* yttrium niobate(001) surface (space group P2/c), 7.9-Å-thick slab: PBE EA 3.7 eV
* TiSn2Se6 (space group C2/m), free-standing 2D crystal, 2-layer slab: PBE WF 5.5 eV
* PtPdGeSi(100) surface (space group Pmn21), 3.6-Å-thick slab: optB88-vdW WF 4.9 eV
* ordered Mg0.5Zn0.5O (space group P4/mmm): PBE ω_max(Γ) of the simulation cell 480.8 cm-1, alloy formation enthalpy from the Fm-3m parent compounds MgO and ZnO -5.356 meV per atom
* AlB3N2P2 (space group Cm), (010) surface, 4.6 Å film: r2SCAN calculated direct band gap 0.803 eV
* Zr3PtS4Te4 (space group Pm), As substituting for S (site 1 of 4), 1 in 8: rVV10 density of states within about 0.4 eV of the Fermi energy 0.307 states/eV per atom
* SrCu2As2(100) surface (space group I4/mmm), 8.3-Å-thick slab: r2SCAN specific surface energy 0.8 J/m²
* FeTi2S4 (space group C2/m): LDA average volume per atom 14 Å³/atom
* BaAlSi(11-20) surface (space group P-6m2), 6.4-Å-thick slab: r2SCAN average nearest-neighbor distance 2.763 Å, geometric slab thickness excluding atomic radii 4.886 Å, shortest interatomic distance 2.410 Å
* As2PN5 (space group Cm): PBEsol average electronic part of the relative permittivity 6.379, long-wavelength index of refraction (isotropic average) 2.526
* Ga3Al3P4Sb2 (space group Pmm2), Ge-on-Al substitution (GeAl) (next to 2 P and 2 Sb), with 8.33% germanium: PBEsol a-axis lattice constant 4.001 Å, unit-cell edge length b 12.13 Å, unit-cell edge length c 5.650 Å, avg. dopant–NN distance (4 neighbors) 2.535 Å, relative change in volume per atom 0.131 %
* MoW2GeSi5 (space group Cm): rSCAN (remark: doubtful: it includes the strain energy of another functional's geometry) formation energy per atom -0.3 eV atom⁻¹
* NiCdSb4 (space group P21/c): PET-OMat-S (machine-learned potential) incompressibility 64 GPa
* zinc blende Si0.5Ge0.5, neutral vacancy on the Ge sublattice (VGe), cell size N_atoms = 54: revPBE (remark: doubtful) M_tot per cell 0.250 μB, maximum local spin moment 0.018 μB
* ScGaAl6N8 (space group F-43m): revPBE (remark: doubtful) harmonic mean of the directional hole effective masses 3.206 m_e
* Y2AlSi2 (space group C2/m): r2SCAN density of states within about 0.4 eV of the Fermi energy 0.395 states/eV per atom